DFT results

Task: estimate the r²SCAN with a full core hole result for an O atom (of a hydroxyl; neighbours Ga at 1.90 Å (which has 4 O), Ga at 2.03 Å (5 O); H at 0.978 Å; 0.98 Å from the defect) at interstitial H (charge +1; as a hydroxyl; nearest metals Ga at 2.3 Å, Ga at 2.4 Å, In at 2.6 Å, Ga at 3.0 Å and Ga at 3.0 Å) in amorphous InGaZnO$_{4}$ quenched at 3 K/ps (broadening = 1 eV, energy calibrated to expt. ZnO peak) (remark: not checked against measurements; a learned potential made the glass).
Answer: O K-edge absorption cross section at the 1st of 2 peaks 0.88 Mb and cross section at the 2nd of 2 maxima in the O K-edge NEXAFS 1.35 Mb

Task: estimate the LAK with a full core hole on r²SCAN geometries result for an O atom (neighbours In at 2.11 Å (which has 5 O), In at 2.18 Å (5 O), In at 2.28 Å (5 O), In at 2.46 Å (6 O)) in indium zinc oxide (amorphous, 1 In per 1 Zn) (sample 3, generated by quenching, no defect introduced, smeared by 1 eV, energy axis anchored to the peak position measured for ZnO) (remark: not checked against measurements; a learned potential made the glass).
Answer: O K-edge absorption cross section at the 1st of 2 peaks 0.96 Mb and cross section at the 2nd of 2 maxima in the O K-edge NEXAFS 0.27 Mb